Calculated properties

According to DD-RSH-CAM, an O self-interstitial in anti-Ruddlesden-Popper Ca4Sb2O (remark: further charges may be stable) has a transition level ε(2-/0) measured from the VBM of 0.99 eV and a transition level ε(2-/0) measured down from the CBM of 0.74 eV.
According to r²SCAN+SOC, LaZrCo10 (Pmmm) has a μ_orb of La (spins ∥ a) of -0.025 μ_B, a μ_orb of Zr (spins ∥ a) of -0.028 μ_B, an orbital moment of La for c-axis magnetisation of -0.018 μ_B and an orbital moment of Zr for c-axis magnetisation of -0.032 μ_B.
At the r2SCAN meta-GGA level, KHgBC3N3Cl (P21/c) shows a magnitude of the Hg quadrupole coupling constant of 649 MHz, a highest Hg NQR frequency of 325 MHz, an EFG tensor eigenvalue V_zz for B of 0.088 ×10²¹ V/m², a (V_xx − V_yy)/V_zz at the B site of 0.49, a magnitude of the B quadrupole coupling constant of 0.086 MHz and a highest B NQR frequency of 0.045 MHz.
At the HSE06+SOC level, MgS0.625Se0.375/CdS0.9375Se0.0625 on InP(110) (remark: the hole barrier from the first layer into the second missed its lab check) shows a valence band offset ΔE_v (positive if lower in CdS0.9375Se0.0625) of -0.409 eV.
According to r²SCAN+SOC, MnNi2Pt (I-4m2) has a magneto-crystalline anisotropy energy density K_MCA of 0.17 MJ/m³ and a MAE of 0.026 meV per magnetic atom.
According to r²SCAN+U, Y2MnO4(AsO4) (I-4m2) has an Y root mean square displacement (1D RMSD) at 298 K of 0.067 angstrom, a Mn root mean square displacement (1D RMSD) at 298 K of 0.065 angstrom, an As root mean square displacement (1D RMSD) at 298 K of 0.063 angstrom and an O root mean square displacement (1D RMSD) at 298 K of 0.093 angstrom.
According to r²SCAN with HSE06 band edges, Pb on Nb's site in Pb2NbO2(SeO3)2Cl (P21) (in the growth that favours it most) (remark: further charges may be stable) has an E_form at the VBM (q = 0) of 3.15 eV and an E_form at the VBM (q = -1) of 4.21 eV.
At the r²SCAN+rVV10 level, Sr6Bi2P (P21/c) shows a V/N of 40.3 Å³/atom.
At the r²SCAN+rVV10 level, Pt3Sn(111) bonded to SiO2(0001) (quartz structure) shows an equilibrium interfacial distance d_0 of 3.21 angstrom.
At the r²SCAN+rVV10 level, monolayer BiOI on IrTe2 shows an unrelaxed interfacial cleavage energy of 0.243 J/m² and a VL shift on addition of the two-dimensional layer of -0.143 eV.
At the r2SCAN meta-GGA level, amorphous Al0.9Si0.1N1.03 on GaN (remark: a learned potential made the glass) shows a dielectric layer mass density of 3.076 g/cc and an optical permittivity of the dielectric of 4.421.
At the r2SCAN meta-GGA level, recoil-free γ-ray resonance absorption by gold-197 in Mn5Pd4Au (P4/mmm) shows a QS(Au) of -0.05 mm/s, an EFG tensor eigenvalue V_zz for Au of -0.48 ×10²¹ V/m² and a (V_xx − V_yy)/V_zz at the Au site of 0.00.
At the r2SCAN meta-GGA level, γ-lithium beryllium silicate shows a polaronic hole mass of 9.5 m_e.
According to r2SCAN meta-GGA, the 193Ir Mössbauer spectrum of IrSn4 (I41/acd) has a QS(Ir) of 1.21 mm/s, an EFG tensor eigenvalue V_zz for Ir of 7.48 ×10²¹ V/m² and a (V_xx − V_yy)/V_zz at the Ir site of 0.56.
At the r2SCAN meta-GGA level, PaPt2Al (P63/mmc) shows an EFG tensor eigenvalue V_zz for Pt of 5.14 ×10²¹ V/m² and a (V_xx − V_yy)/V_zz at the Pt site of 0.00.
According to HSE06 hybrid DFT, an In self-interstitial in chalcopyrite copper indium ditelluride has a transition level ε(+/3+) measured from the VBM of 0.22 eV, a transition level ε(+/3+) measured down from the CBM of 0.81 eV, a transition level ε(0/+) measured from the VBM of 1.02 eV and a donor ionization energy (0/+) of 0.00 eV.
According to r²SCAN+rVV10 with HSE06 band edges, Cu on the Ga site in La2CuGaSe5 (Cmc21) (remark: further charges may be stable) has a Franck–Condon shift for electron capture at charge -1 of 0.19 eV, an average phonon energy for electron capture in charge state -1 of 19 meV, a lower limit on the Huang–Rhys factor for electron capture by a center of charge -1 of 9.9, a classical nonradiative multiphonon (NMP) barrier for electron capture in charge state -1 of 0.27 eV, a PL peak position for radiative electron capture by the -1 charge state of 0.46 eV and an emission bandwidth at room temperature for electron capture by a center of charge -1 of 0.24 eV.
According to r²SCAN+SOC, Ca3GeO (Pnma) (remark: The undoped crystal's own electrons and holes change the coefficient by 10 μV/K or more up to 10¹⁸ per cm³ at 600 K and up to 10¹⁹ at 900 K, and the second set's often at heavier doping and lower temperature too. Those values hang on the gap, and on giving electrons and holes the same relaxation time. r2SCAN usually makes a gap too narrow. HSE06 gives these bands a gap of 0.65 eV) has a n_i(900 K) of 3.2e+18 per cm³.
At the r2SCAN meta-GGA level, LiCuPu2S5 (Cmc21) shows a mean net atomic charge of Li from Bader analysis of 0.89 e, a mean net atomic charge of Cu from Bader analysis of 0.63 e, a mean net atomic charge of Pu from Bader analysis of 1.89 e and a mean net atomic charge of S from Bader analysis of -1.06 e.
According to r²SCAN with HSE06 band edges, Al on the N site in AlN (aluminium nitride) (Fm-3m) (in the growth that favours it most) (remark: further charges may be stable) has an E_form at the VBM (q = +4) of 1.96 eV.
At the r²SCAN with HSE06 band edges level, Gd at the Y position in trigonal diyttrium dioxide sulfide (in the growth that favours it most) shows an E_form (E_F at midgap) of 0.01 eV.
According to r2SCAN meta-GGA, Na4MnNp3N8 (P-1) has a magnetic moment per atom of 0.38 Bohr magnetons per atom.
At the r2SCAN meta-GGA level, recoil-free γ-ray resonance absorption by gold-197 in Rb3AuF8 (P63mc) shows a QS(Au) of -0.08 mm/s, an EFG tensor eigenvalue V_zz for Au of -0.76 ×10²¹ V/m² and a (V_xx − V_yy)/V_zz at the Au site of 0.00.
At the r2SCAN meta-GGA level, LaPt2B (P6222) shows a La root mean square displacement (1D RMSD) at 298 K of 0.083 angstrom, a Pt root mean square displacement (1D RMSD) at 298 K of 0.089 angstrom and a B root mean square displacement (1D RMSD) at 298 K of 0.092 angstrom.